Calculated properties

AlLiK₄O₄ in I222, no. 23; r²SCAN; computed energy gap 3.97 eV
AcLiCs₂Br₆ in Fm3̄m, no. 225; DD-RSH-CAM with spin-orbit coupling; computed energy gap 7.15 eV
YLa₃Te₆ in R3̄c, no. 167; r2SCAN+D4; computed energy gap 1.18 eV
LiMnH3 in R3c; HSE; computed energy gap 3.18 eV
CuAcSrH₆ in C2, no. 5; r2SCANh; computed energy gap 1.40 eV
RhSbSe in P213; HSE; computed energy gap 1.21 eV
matlockite-type SrClF in P4/nmm; PBE0; computed energy gap 8.10 eV
ZnLuCsSe₃ in Cmcm, no. 63; HSE; computed energy gap 3.08 eV
BiY₂O₃Br₃ in C2/m, no. 12; HSE; computed energy gap 4.83 eV
potassium manganate(VII) (KMnO₄) in Pnma, no. 62, no spin; r2SCAN+U; computed energy gap 2.26 eV
LiHgO in I4/mmm; HSE; computed energy gap 1.91 eV
TaAcMgRaO₆ in P2₁/m, no. 11; HSE; computed energy gap 5.61 eV
InCsF₃ in Fm3̄m, no. 225; GW (G0W0@r2SCAN); computed energy gap 5.65 eV
iron(III) antimonate (FeSbO₄) in I4₁md, no. 109; PBE0; computed energy gap 3.60 eV
spinel Co2TiO4 in Fd-3m; r2SCAN+rVV10; computed energy gap 0.64 eV
BaSeF₆ in R3̄m, no. 166; r2SCAN+rVV10; computed energy gap 4.44 eV
Li4SiO4 in C2; HSE; computed energy gap 7.07 eV
Cr₄Zr₃Ge₄ in I4/mmm, no. 139; r²SCAN; computed energy gap 0.00 eV
AlNaCs₂As₂ in Ibam, no. 72; r2SCAN+rVV10; computed energy gap 1.75 eV
tantalum(IV) bromide (TaBr₄) in C2/m, no. 12; HSE; computed energy gap 1.86 eV
cubic trisodium antimonide; HSE; computed energy gap 1.09 eV; vs observed: Na3Sb (hexagonal, Na3As type, P63/mmc): band gap = 1.1 eV (n-type)
CaNiO3 in R-3; r2SCAN+U; computed energy gap 1.74 eV
orthorhombic-I zirconium oxide in Pbca, no. 61; HSE; computed energy gap 5.38 eV; vs observed: ZrO2 (phase not stated): band gap = 5.8 eV (gate oxide)
YNiBC in P4/nmm; GGA-PBE; computed energy gap 0.00 eV; vs observed: band gap = 0 eV (a metal, no gap)
Mg(BrO3)2 in P21/c; HSE; computed energy gap 6.04 eV
(H₃O)Cl·H₂O in Cm, no. 8; r2SCAN+rVV10; computed energy gap 5.33 eV
PbCsH₃ in Pm3̄m, no. 221; r²SCAN; computed energy gap 0.00 eV
SnAg₂Te₂ in P6₃/mmc, no. 194; HSE; computed energy gap 0.73 eV
Al₄ZnLiSb₅ in I4̄, no. 82; HSE; computed energy gap 1.58 eV
Ho₃CsTe₅ in Pnma, no. 62; HSE (remark: 4f levels left out); computed energy gap 1.36 eV
AcNaCs₂Cl₆ in Fm3̄m, no. 225; G0W0 with spin-orbit coupling; computed energy gap 8.14 eV
NbLuBa₂O₆ in R3̄, no. 148; HSE; computed energy gap 4.62 eV